First-principles data

Task: estimate the r2SCAN on r2SCAN+rVV10 geometries result for a surface N atom (bonded to 2 H and Al, and to Mo of the adsorbate; accepting an H bond from N, donating 2 H bonds to N; 0.2 Å above the adsorbate-free surface's top heavy atom) beside intact adsorbed MoO2Cl2 on (3NH2 + NH3)/AlN(0001) with one adsorbate on each top-layer Al (coverage 1.00 per nm²) (remark: the slab has an unscreened polarization field).
Answer: ground-state q_Bader(N) -1.61 e and atoms-in-molecules (AIM) charge on N with the core vacancy present and its charge counted -1.44 e

Task: estimate the r2SCAN on r2SCAN+rVV10 geometries result for an N atom (bonded to H and 2 C, and to Ru of the surface) of intact adsorbed HNEt2 on bare (110) face of RuAl (coverage 1.00 per nm²).
Answer: ground-state q_Bader(N) -1.09 e, atoms-in-molecules (AIM) charge on N with the core vacancy present and its charge counted -1.16 e and ΔN_Bader of the adsorbate (core-hole state minus ground state, overestimates charge transfer) 0.42

Q: What does r2SCAN on r2SCAN+rVV10 geometries give for a surface N atom (bonded to H and Si, and to Si of the adsorbate; accepting an H bond from N, donating an H bond to N; level with the adsorbate-free surface's top heavy atom) beside the adsorbed product of the step N-SiH(NMe2)2* + NH3 → N-SiH(NH2)(NMe2)* + HNMe2 (earlier: SiH(NMe2)3 binds at N-H and loses NMe2 as HNMe2) on β-Si3N4(0001) with 6.0 NH2 and 6.0 NH per nm² (coverage 0.67 per nm²) (remark: the product may have lower forms)?
A: The ground-state q_Bader(N) is -2.02 e and the atoms-in-molecules (AIM) charge on N with the core vacancy present and its charge counted is -1.60 e.

Task: estimate the DFT (r2SCAN) result for N on Te's site at the intrinsic stacking fault on (111) in ZnTe in F-43m (charge -1).
Answer: Bader charge on N at the site closest to the fault plane -1.46 e, dNN(N), site closest to fault plane 1.984 angstrom, Q_Bader(N), far from the fault -1.45 e and nearest-neighbor distance of N far from the fault 1.983 angstrom

Task: estimate the r2SCAN on r2SCAN+rVV10 geometries result for an N atom (bonded to 2 C and Si, and to Cu of the surface) of intact adsorbed SiMe3(NMe2) on bare Cu(111) (coverage 1.14 per nm²).
Answer: ground-state q_Bader(N) -1.44 e

Task: estimate the DFT (r2SCAN) result for an N atom (bonded to 5 Ti at 2.07 to 2.18 Å; 2.7 Å from the defect's centre; in the electrode's outer plane) at Ti on Hf's site (2.6 Å into the amorphous HfO2 from the electrode's outer plane) in a stack of sandwich of non-crystalline HfO2 between TiN(001) slabs (oxygen content raised by 5.2 atoms per nm²) (remark: one small model of the interface; the stack has a lower, rebuilt form).
Answer: q_Bader(N) in the ground state -1.70 e

Task: estimate the r2SCAN on r2SCAN+rVV10 geometries result for an N atom (bonded to 2 C and Hf, and to Al of the surface) of intact adsorbed HfCp(NMe2)3 on bare (110) face of NiAl (coverage 1.08 per nm²).
Answer: ground-state q_Bader(N) -1.41 e

Task: estimate the r2SCAN on r2SCAN+rVV10 geometries result for an N atom (bonded to 2 C and Zr; one of 3 alike) of intact adsorbed Zr(NMe2)4 on Ru(0001), with a full layer of H in fcc hollows (coverage 0.99 per nm²) (remark: partly dissociated, with a bond stretched by over 18%; a bond of the surface opens; the hole is probably overscreened in this small cell; a charge-transfer final state, so the main line may lie higher).
Answer: atoms-in-molecules (AIM) charge on N with the core vacancy present and its charge counted -1.19 e and ΔN_Bader of the adsorbate (core-hole state minus ground state, overestimates charge transfer) 0.56